Relaxed structures from a DFT study of Fe on In's site at the In core of the 90° Shockley partial in InP (F-43m)

They can include metastable forms and reference structures, such as a clean host or a free molecule. Learned potentials proposed many of the starting structures, and made any amorphous part.

The defect in the dipole's cell (FeIn287P288, net moment 5 μB), relaxed in r2SCAN:
576
Lattice="20.4103 -20.5032 0.021 22.9027 20.5032 -0.0398 0 0 16.707" pbc="T T T"
In 23.638 -16.657 0.018
P 11.417 -10.664 0.022
In 28.286 -9.844 0.004
P 21.138 -7.262 0.001
P 28.307 -7.283 0.006
In 8.952 -6.356 0.016
In 23.547 -6.4 0
In 30.702 -6.438 0.024
P 30.781 -3.869 0.009
P 37.692 -3.931 0
P 8.854 -3.799 0.016
P 23.695 -3.838 -0.005
In 3.964 -2.975 0.006
In 18.93 -2.985 -0.004
In 1.108 0.429 0.002
In 8.181 0.409 0.028
P 36.879 2.937 -0.007
P 22.067 2.991 -0.011
P 14.972 3.13 0.001
In 17.356 3.907 0.002
In 24.484 3.865 -0.014
P 17.437 6.448 0.006
P 24.599 6.421 -0.006
P 31.883 6.362 0.038
In 19.829 7.283 -0.004
In 27.019 7.268 0
In 34.307 7.255 -0.007
P 12.647 9.788 -0.014
P 19.84 9.834 0.004
P 27.054 9.829 -0.006
In 15.039 10.624 0.031
In 22.236 10.694 -0.009
In 29.473 10.69 0.008
P 22.183 13.252 -0.015
P 29.442 13.253 -0.015
In 17.39 14.024 -0.004
In 24.588 14.106 -0.021
In 19.638 17.493 -0.031
P 3.531 -0.438 0.065
In 31.866 3.783 0.112
P 15.005 13.173 0.087
In 14.532 0.619 0.206
In 33.183 -3.09 0.289
P 33.931 -0.617 0.902
In 12.035 0.658 1.487
P 36.004 -0.63 1.743
P 12.752 -3.71 1.933
In 12.673 -6.29 2.031
P 30.05 -0.501 2.005
In 25.386 0.445 1.991
In 40.846 0.448 2.039
In 23.224 17.511 2.049
P 22.838 20.057 2.045
P 17.627 -17.506 2.089
In 20.04 -16.647 2.094
P 19.913 -14.093 2.092
P 27.088 -14.064 2.067
In 15.031 -13.263 2.097
In 22.321 -13.241 2.09
P 15.036 -10.684 2.093
P 22.286 -10.684 2.087
P 29.457 -10.718 2.089
In 31.856 -9.91 2.09
In 10.216 -9.757 2.115
In 17.464 -9.822 2.094
In 24.686 -9.824 2.089
P 31.843 -7.37 2.094
P 17.518 -7.256 2.098
P 24.721 -7.268 2.086
P 10.232 -7.171 2.102
In 19.945 -6.404 2.091
In 27.122 -6.43 2.085
P 27.227 -3.87 2.076
P 5.225 -3.809 2.106
P 20.099 -3.843 2.096
In 36.513 -3.144 2.103
In 22.523 -2.968 2.079
In 29.622 -3.043 2.093
In 7.648 -2.901 2.144
In 15.279 -2.925 2.057
P 15.895 -0.436 2.114
P 22.945 -0.427 2.057
In 4.778 0.434 2.131
In 18.271 0.428 2.104
P 4.425 2.983 2.084
P 18.497 2.985 2.083
P 25.707 2.993 2.062
P 11.338 3.081 2.144
In 35.545 3.723 2.08
In 28.161 3.826 2.072
In 6.799 3.893 2.056
In 13.736 3.94 2.077
In 20.892 3.854 2.082
P 35.508 6.32 2.069
P 21.004 6.411 2.085
P 28.243 6.393 2.082
P 13.831 6.473 2.085
In 9.087 7.233 2.064
In 30.677 7.243 2.131
In 16.236 7.259 2.096
In 23.404 7.281 2.084
P 16.24 9.805 2.116
P 23.437 9.841 2.082
P 30.707 9.825 2.096
In 18.631 10.659 2.094
In 25.848 10.701 2.081
P 18.583 13.212 2.095
P 25.814 13.263 2.072
In 20.969 14.084 2.077
In 28.23 14.134 2.076
P 20.836 16.641 2.058
In 34.223 -6.545 2.222
P 33.033 2.884 2.25
P 7.233 -0.36 2.251
P 34.164 -4.005 2.41
In 32.351 0.415 2.65
P 12.318 -0.404 3.856
In 28.829 0.427 4.037
In 37.085 0.427 3.991
In 11.641 -2.869 4.091
P 26.445 -0.442 4.129
P 39.563 -0.44 4.057
P 14.912 2.973 4.126
P 36.85 2.971 4.149
P 8.053 3.191 4.137
In 39.291 3.84 4.13
Fe 10.273 3.924 4.082
P 10.257 6.287 4.12
P 24.437 16.649 4.142
In 19.635 17.523 4.134
P 21.233 -17.518 4.18
In 23.634 -16.658 4.182
P 16.276 -14.103 4.18
P 23.507 -14.105 4.178
In 25.905 -13.255 4.169
In 18.698 -13.246 4.179
P 11.421 -10.675 4.195
P 18.677 -10.686 4.177
P 25.855 -10.702 4.173
In 28.256 -9.885 4.169
In 13.835 -9.763 4.172
In 21.091 -9.831 4.176
P 21.14 -7.272 4.174
P 28.25 -7.341 4.174
P 13.861 -7.179 4.151
In 30.66 -6.598 4.187
In 16.313 -6.362 4.182
In 23.545 -6.404 4.171
In 9.031 -6.231 4.193
P 30.641 -4.073 4.166
P 37.7 -3.91 4.204
P 16.433 -3.799 4.188
P 23.686 -3.847 4.166
P 9.067 -3.624 4.198
In 3.938 -2.987 4.184
In 18.9 -2.964 4.177
In 26.092 -2.99 4.161
P 3.533 -0.446 4.173
P 19.358 -0.432 4.231
In 1.131 0.433 4.15
In 14.715 0.403 4.197
In 21.788 0.438 4.175
P 29.356 2.948 4.183
P 22.082 2.989 4.165
In 17.3 3.832 4.164
In 24.501 3.857 4.154
P 17.405 6.39 4.181
P 24.616 6.42 4.165
P 31.88 6.354 4.243
In 12.611 7.247 4.169
In 19.8 7.249 4.172
In 34.31 7.24 4.164
In 27.035 7.283 4.166
P 12.625 9.795 4.175
P 19.827 9.805 4.177
P 27.081 9.852 4.165
In 15.034 10.594 4.211
In 22.222 10.677 4.171
In 29.502 10.738 4.175
P 22.174 13.235 4.164
P 29.51 13.319 4.159
In 17.386 14.035 4.188
In 24.577 14.094 4.157
In 31.85 3.774 4.332
P 15.019 13.138 4.264
In 8.379 0.621 4.357
In 32.926 -3.127 4.489
P 32.252 -0.637 5.127
In 10.851 0.651 5.628
P 30.173 -0.633 5.948
P 11.335 3.156 6.03
P 36.121 -0.504 6.136
In 40.818 0.433 6.147
P 29.456 -10.718 6.248
In 29.582 -3.128 6.238
In 25.358 0.459 6.246
P 4.412 2.985 6.242
In 20.884 3.841 6.25
In 6.797 3.879 6.227
In 13.771 3.858 6.21
In 28.127 3.856 6.244
P 13.83 6.415 6.236
In 9.085 7.228 6.186
P 25.806 13.247 6.243
In 20.97 14.093 6.248
In 28.22 14.114 6.241
P 20.833 16.653 6.226
In 23.221 17.523 6.227
P 22.848 20.073 6.194
P 17.603 -17.517 6.262
In 20.024 -16.66 6.266
P 19.903 -14.103 6.27
P 27.087 -14.073 6.267
In 22.313 -13.251 6.267
In 15.073 -13.219 6.269
P 15.053 -10.653 6.257
P 22.277 -10.692 6.267
In 31.85 -9.889 6.286
In 10.218 -9.761 6.282
In 17.48 -9.812 6.264
In 24.677 -9.832 6.258
P 17.53 -7.253 6.256
P 24.707 -7.277 6.263
P 31.843 -7.346 6.298
P 10.232 -7.173 6.278
In 27.111 -6.458 6.264
In 19.954 -6.403 6.261
In 12.672 -6.294 6.263
P 27.191 -3.902 6.261
P 5.206 -3.835 6.262
P 20.106 -3.847 6.255
P 12.744 -3.709 6.266
In 36.505 -3.053 6.276
In 22.529 -2.976 6.257
In 7.615 -2.899 6.257
In 15.251 -2.911 6.3
P 6.999 -0.408 6.292
P 22.952 -0.437 6.261
In 4.625 0.426 6.293
In 18.119 0.432 6.308
P 18.477 2.978 6.254
P 25.688 3.004 6.254
In 35.638 3.846 6.279
P 20.999 6.402 6.258
P 28.233 6.416 6.263
P 35.557 6.406 6.254
In 16.223 7.244 6.269
In 23.402 7.268 6.252
In 30.664 7.27 6.307
P 16.238 9.793 6.296
P 23.435 9.829 6.256
P 30.702 9.844 6.27
In 18.631 10.646 6.265
In 25.846 10.686 6.253
P 18.591 13.198 6.266
In 34.233 -6.536 6.366
P 15.66 -0.376 6.418
P 33.218 2.94 6.431
P 34.189 -3.991 6.485
In 33.842 0.463 6.821
P 10.583 -0.402 8.004
In 11.274 -2.878 8.247
In 29.125 0.435 8.191
In 37.359 0.403 8.169
In 10.296 3.896 8.242
In 23.637 -16.658 8.349
In 25.902 -13.207 8.34
P 25.875 -10.657 8.346
In 28.285 -9.842 8.334
P 28.306 -7.282 8.349
P 13.894 -7.225 8.328
P 16.485 -3.84 8.347
P 23.694 -3.838 8.349
In 26.101 -2.964 8.343
P 19.364 -0.451 8.345
P 39.745 -0.453 8.281
P 26.64 -0.435 8.261
In 21.766 0.442 8.33
P 36.879 2.937 8.346
P 7.937 2.984 8.317
P 22.068 2.991 8.343
P 29.39 2.976 8.311
P 14.972 3.104 8.319
In 17.352 3.899 8.338
In 24.485 3.866 8.341
In 39.294 3.854 8.324
P 10.255 6.442 8.299
P 24.6 6.421 8.347
In 12.655 7.247 8.324
In 19.828 7.28 8.348
In 34.307 7.255 8.347
P 12.647 9.79 8.339
P 27.055 9.831 8.348
In 22.235 10.693 8.344
P 22.183 13.251 8.338
P 29.445 13.256 8.338
In 17.39 14.024 8.35
In 24.588 14.106 8.332
P 24.455 16.663 8.314
In 19.638 17.493 8.322
P 21.234 -17.518 8.351
P 16.28 -14.09 8.361
P 23.516 -14.1 8.353
In 18.702 -13.236 8.36
P 11.417 -10.664 8.376
P 18.675 -10.675 8.358
In 13.843 -9.795 8.352
In 21.091 -9.823 8.356
P 21.137 -7.262 8.356
In 16.335 -6.393 8.351
In 23.547 -6.4 8.353
In 30.702 -6.437 8.374
In 8.955 -6.35 8.367
P 30.781 -3.869 8.361
P 37.692 -3.93 8.353
P 8.856 -3.792 8.362
In 3.965 -2.974 8.358
In 18.93 -2.985 8.351
P 3.535 -0.437 8.417
In 1.11 0.429 8.354
In 8.188 0.413 8.377
P 17.436 6.442 8.356
P 31.883 6.362 8.392
In 27.02 7.269 8.353
P 19.84 9.832 8.356
In 15.04 10.625 8.385
In 29.474 10.692 8.361
P 15.005 13.174 8.441
In 31.866 3.782 8.466
In 33.183 -3.089 8.641
In 14.54 0.588 8.551
P 33.931 -0.616 9.255
In 12.051 0.598 9.82
P 36.003 -0.627 10.096
P 12.75 -3.706 10.276
In 25.386 0.444 10.346
P 11.42 3.043 10.348
P 17.631 -17.504 10.44
In 20.046 -16.647 10.443
P 19.916 -14.093 10.444
P 27.084 -14.059 10.418
In 22.324 -13.243 10.441
P 15.036 -10.683 10.447
P 22.289 -10.685 10.44
P 29.45 -10.683 10.43
In 31.859 -9.901 10.44
In 17.465 -9.821 10.449
In 24.689 -9.825 10.439
P 31.845 -7.361 10.446
P 24.722 -7.269 10.438
In 19.945 -6.403 10.447
In 27.124 -6.433 10.434
In 12.672 -6.286 10.381
P 27.228 -3.872 10.427
In 22.523 -2.967 10.434
In 29.622 -3.043 10.446
In 15.278 -2.924 10.412
P 30.049 -0.501 10.358
P 22.945 -0.426 10.413
In 40.849 0.45 10.392
P 4.397 2.978 10.421
P 18.491 2.986 10.429
P 25.705 2.992 10.417
In 35.546 3.723 10.434
In 28.16 3.825 10.426
In 6.761 3.898 10.38
In 13.782 3.943 10.397
In 20.887 3.855 10.433
P 35.508 6.321 10.422
P 21.003 6.412 10.438
P 28.243 6.393 10.435
P 13.84 6.477 10.433
In 9.067 7.278 10.381
In 16.244 7.263 10.446
In 23.403 7.281 10.437
P 23.436 9.84 10.435
P 30.706 9.825 10.449
In 18.635 10.662 10.446
In 25.847 10.7 10.435
P 18.585 13.215 10.448
P 25.813 13.262 10.425
In 20.971 14.086 10.429
In 28.229 14.131 10.43
P 20.838 16.643 10.411
In 23.226 17.513 10.402
P 22.842 20.059 10.398
In 15.032 -13.263 10.452
In 10.215 -9.756 10.468
P 17.517 -7.254 10.454
P 10.231 -7.169 10.453
P 5.223 -3.812 10.458
P 20.099 -3.842 10.452
In 36.514 -3.141 10.456
In 7.647 -2.909 10.492
P 15.906 -0.438 10.473
In 4.788 0.433 10.482
In 18.277 0.428 10.461
In 30.676 7.243 10.485
P 16.245 9.809 10.468
In 34.225 -6.54 10.575
P 7.243 -0.371 10.597
P 33.034 2.884 10.604
P 34.165 -4.001 10.763
In 32.351 0.415 11.003
P 12.314 -0.412 12.211
In 37.087 0.428 12.345
In 11.643 -2.879 12.441
P 39.566 -0.436 12.41
In 28.829 0.427 12.391
P 21.232 -17.518 12.534
In 23.633 -16.66 12.535
P 16.278 -14.102 12.533
P 23.509 -14.106 12.532
In 25.904 -13.252 12.524
In 18.701 -13.247 12.532
P 11.42 -10.674 12.548
P 18.679 -10.687 12.531
P 25.855 -10.7 12.527
In 28.253 -9.877 12.524
In 13.834 -9.76 12.525
In 21.094 -9.833 12.529
P 21.142 -7.273 12.528
P 28.25 -7.335 12.529
P 13.859 -7.175 12.504
In 30.662 -6.595 12.541
In 16.31 -6.359 12.537
In 23.547 -6.405 12.525
In 9.03 -6.232 12.547
P 30.641 -4.071 12.519
P 16.429 -3.795 12.546
P 23.688 -3.849 12.52
In 3.94 -2.987 12.537
In 18.897 -2.961 12.532
In 26.094 -2.994 12.515
P 3.54 -0.445 12.525
P 26.446 -0.445 12.483
In 1.137 0.435 12.503
In 14.711 0.403 12.548
In 21.788 0.438 12.532
P 29.356 2.947 12.537
P 14.915 2.975 12.473
P 22.076 2.99 12.519
P 36.854 2.972 12.502
P 7.878 3.105 12.492
In 17.304 3.832 12.515
In 39.296 3.841 12.484
In 10.268 3.938 12.465
In 24.496 3.857 12.508
P 17.407 6.391 12.533
P 24.614 6.42 12.518
P 10.258 6.479 12.473
In 34.31 7.241 12.517
In 12.653 7.29 12.52
In 19.801 7.25 12.526
In 27.033 7.282 12.52
P 12.641 9.829 12.527
P 19.828 9.807 12.53
P 27.08 9.851 12.518
In 22.223 10.678 12.524
In 29.501 10.736 12.528
P 22.175 13.236 12.517
P 29.509 13.317 12.512
In 17.394 14.044 12.542
In 24.577 14.095 12.511
P 24.438 16.651 12.495
In 19.639 17.527 12.487
P 37.704 -3.903 12.558
P 9.065 -3.627 12.551
P 19.357 -0.429 12.592
P 31.88 6.354 12.596
In 15.05 10.614 12.564
P 15.026 13.154 12.617
In 8.363 0.587 12.732
In 31.85 3.774 12.686
In 32.926 -3.125 12.843
P 32.252 -0.635 13.481
In 10.843 0.592 14.016
P 30.173 -0.633 14.303
P 36.122 -0.502 14.489
In 40.82 0.435 14.501
P 11.426 3.041 14.545
P 22.85 20.075 14.546
P 17.608 -17.515 14.617
In 20.03 -16.66 14.624
P 19.905 -14.103 14.624
P 27.084 -14.066 14.626
In 22.316 -13.253 14.623
In 15.073 -13.219 14.621
P 15.053 -10.652 14.609
P 22.28 -10.693 14.621
P 29.452 -10.688 14.616
In 31.854 -9.881 14.643
In 10.217 -9.761 14.635
In 17.481 -9.812 14.616
In 24.679 -9.832 14.614
P 17.53 -7.253 14.609
P 24.709 -7.278 14.617
P 10.231 -7.174 14.633
In 27.113 -6.461 14.624
In 19.955 -6.403 14.614
In 12.67 -6.292 14.618
P 27.192 -3.904 14.617
P 5.201 -3.843 14.617
P 20.106 -3.847 14.608
P 12.738 -3.707 14.625
In 29.583 -3.128 14.593
In 36.506 -3.051 14.63
In 22.529 -2.977 14.61
In 7.613 -2.92 14.617
P 22.953 -0.438 14.616
In 4.624 0.426 14.65
In 25.358 0.458 14.599
P 4.387 2.984 14.611
P 18.468 2.981 14.615
P 25.686 3.003 14.606
In 20.877 3.841 14.605
In 35.639 3.846 14.632
In 6.762 3.888 14.61
In 13.814 3.862 14.576
In 28.126 3.856 14.597
P 13.834 6.418 14.59
P 20.997 6.401 14.613
P 28.233 6.416 14.616
P 35.557 6.407 14.607
In 16.228 7.247 14.623
In 9.07 7.267 14.579
In 23.4 7.267 14.605
P 16.241 9.796 14.65
P 23.433 9.827 14.61
P 30.701 9.843 14.624
In 18.634 10.648 14.619
In 25.844 10.683 14.606
P 18.593 13.2 14.62
P 25.802 13.243 14.597
In 20.972 14.094 14.602
In 28.217 14.107 14.594
P 20.834 16.654 14.579
In 23.223 17.525 14.581
P 31.844 -7.339 14.653
In 34.235 -6.532 14.721
In 15.244 -2.904 14.657
P 6.991 -0.433 14.663
In 18.11 0.435 14.665
In 30.663 7.269 14.66
P 34.19 -3.987 14.839
P 15.645 -0.366 14.78
P 33.219 2.941 14.785
In 33.843 0.463 15.175
P 10.581 -0.417 16.4
In 29.126 0.435 16.545
In 37.359 0.403 16.522
In 11.273 -2.888 16.621
P 39.745 -0.454 16.633
P 26.641 -0.435 16.614
P 21.234 -17.518 16.716
P 16.28 -14.09 16.714
P 23.516 -14.099 16.712
In 18.702 -13.237 16.714
In 25.901 -13.205 16.702
P 18.675 -10.675 16.711
P 25.875 -10.656 16.705
In 13.843 -9.794 16.706
In 21.091 -9.823 16.708
P 13.893 -7.224 16.682
In 16.335 -6.392 16.703
P 16.484 -3.839 16.698
In 26.102 -2.964 16.697
P 19.36 -0.45 16.697
In 21.764 0.442 16.682
P 7.935 2.981 16.676
P 29.39 2.977 16.664
In 10.299 3.884 16.668
In 39.294 3.854 16.678
P 10.257 6.432 16.661
In 12.654 7.244 16.68
P 24.455 16.663 16.669
